Computed values

Formula; System; Theory; Remark; Result
amorphous In-Ga-Zn oxide (In:Ga:Zn = 10:1:1); "In atom (neighbours O at 2.06, 2.16, 2.19 and 2.25 Å; H at 1.76 Å; nearest metal Zn at 3.12 Å; 1.76 Å from the defect) at interstitial H (charge -1; as H on metal; nearest metals In at 1.8 Å, In at 2.8 Å, Zn at 2.9 Å, Ga at 3.2 Å and In at 3.2 Å)"; LAK on r2SCAN geometries; "such values missed their lab check, which had only other elements; a learned potential made the glass; usually not the lowest form at this charge; includes a lasting rearrangement of the glass"; "quadrupole coupling C_Q of ¹¹⁵In -273 MHz; field-gradient asymmetry η 0.46"
amorphous In-Ga oxide (In:Ga = 2:1); "In atom (bonded to 7 O; to 6 O without the defect; 3.50 Å from the defect) at interstitial H (charge -1; as a hydroxyl; nearest metals In at 2.5 Å, Ga at 2.7 Å, In at 2.8 Å, In at 2.8 Å and Ga at 2.9 Å)"; DFT (r2SCAN); "such values missed their lab check, which had only other elements; a learned potential made the glass; it may ionize in a larger cell; metals trap two of the electrons, and in HSE06 such forms are almost never as stable as charge +1; includes a lasting rearrangement of the glass"; "quadrupole coupling C_Q of ¹¹⁵In 172 MHz; field-gradient asymmetry η 0.41"
amorphous In-Ga-Zn oxide (In:Ga:Zn = 3:1:1); In atom (bonded to 5 O at 2.05 to 2.34 Å), defect-free, quenched sample 5; LAK on r2SCAN geometries; "such values missed their lab check, which had only other elements; a learned potential made the glass"; quadrupole coupling C_Q of ¹¹⁵In 252 MHz
a-In-Ga-O (cation ratio In:Ga = 3:1); "In atom (with a share of the trapped electrons; neighbours O at 2.11, 2.11, 2.26 and 2.42 Å; nearest metal Ga at 2.74 Å; 1.66 Å from the defect) at an O vacancy with one H 3.6 Å away (charge -1; as H on metal; the missing O was bonded to 3 In and 1 Ga; the metals nearest to the vacant site are Ga at 1.3 Å, In at 1.7 Å, In at 2.6 Å, In at 2.6 Å and In at 3.7 Å)"; LAK on r2SCAN geometries; "such values missed their lab check, which had only other elements; a learned potential made the glass; metals trap two of the electrons, and in HSE06 such forms are almost never as stable as charge +1"; "quadrupole coupling C_Q of ¹¹⁵In -296 MHz; field-gradient asymmetry η 0.61"
non-crystalline In–Ga–Zn oxide with [In]:[Ga]:[Zn] = 5:1:3; In atom (bonded to 6 O at 2.14 to 2.25 Å), no defects, quench #6; LAK on r2SCAN geometries; "such values missed their lab check, which had only other elements; a learned potential made the glass"; quadrupole coupling C_Q of ¹¹⁵In 166 MHz
a-InGaZnO4 obtained at a quenching rate of 3 K ps⁻¹; "In atom (bonded to 5 O; to 6 O without the defect; 3.98 Å from the defect) at an O vacancy with one H 4.4 Å away (charge +1; as H on metal; the missing O was bonded to 2 Ga and 1 Zn; the metals nearest to the vacant site are Ga at 1.8 Å, Ga at 2.0 Å, Zn at 2.7 Å, Zn at 2.9 Å and Zn at 3.2 Å)"; HSE06 on r2SCAN geometries; "such values missed their lab check, which had only other elements; a learned potential made the glass"; quadrupole coupling C_Q of ¹¹⁵In -437 MHz
amorphous In-Ga-Zn oxide (In:Ga:Zn = 4:1:1); "In atom (bonded to 6 O; 2.76 Å from the defect) at interstitial H (charge +1; as a hydroxyl; nearest metals In at 2.5 Å, In at 2.5 Å, In at 2.8 Å, In at 3.0 Å and In at 3.3 Å)"; LAK on r2SCAN geometries; "such values missed their lab check, which had only other elements; a learned potential made the glass"; quadrupole coupling C_Q of ¹¹⁵In 186 MHz
amorphous In-Ga oxide (In:Ga = 1:1); "In atom (bonded to 5 O; 2.58 Å from the defect) at interstitial H (charge -1; as a hydroxyl; nearest metals Ga at 2.3 Å, Ga at 2.6 Å, In at 2.6 Å, Ga at 2.7 Å and In at 2.7 Å)"; DFT (r2SCAN); "such values missed their lab check, which had only other elements; a learned potential made the glass; metals trap two of the electrons, and in HSE06 such forms are almost never as stable as charge +1; includes a lasting rearrangement of the glass"; "quadrupole coupling C_Q of ¹¹⁵In -182 MHz; field-gradient asymmetry η 0.61"
amorphous In-Zn oxide (In:Zn = 1:1); In atom (bonded to 5 O at 2.06 to 2.17 Å), defect-free, quenched sample 5; r2SCAN with semicore states; "such values missed their lab check, which had only other elements; a learned potential made the glass"; quadrupole coupling C_Q of ¹¹⁵In -81 MHz
non-crystalline In–Ga–Zn oxide with [In]:[Ga]:[Zn] = 1:4:1; "In atom (bonded to 5 O; 3.61 Å from the defect) at an O vacancy holding one H (charge +1; as H on metal; the missing O was bonded to 2 Ga; nearest metals Ga at 1.8 Å, Ga at 2.4 Å, Zn at 2.7 Å, Ga at 2.9 Å and Zn at 3.0 Å)"; HSE06 on r2SCAN geometries; "such values missed their lab check, which had only other elements; a learned potential made the glass"; quadrupole coupling C_Q of ¹¹⁵In 144 MHz
amorphous In-Zn oxide (In:Zn = 5:1); "In atom (bonded to 5 O; 3.33 Å from the defect) at interstitial H (charge +1; as a hydroxyl; nearest metals In at 2.5 Å, In at 2.6 Å, In at 2.7 Å, In at 2.8 Å and Zn at 2.9 Å)"; DFT (r2SCAN); "such values missed their lab check, which had only other elements; a learned potential made the glass"; "quadrupole coupling C_Q of ¹¹⁵In 119 MHz; field-gradient asymmetry η 0.81"
amorphous In-Zn oxide (In:Zn = 2:1); In atom (bonded to 5 O at 2.10 to 2.18 Å), defect-free, quenched sample 4; LAK on r2SCAN geometries; "such values missed their lab check, which had only other elements; a learned potential made the glass"; quadrupole coupling C_Q of ¹¹⁵In -139 MHz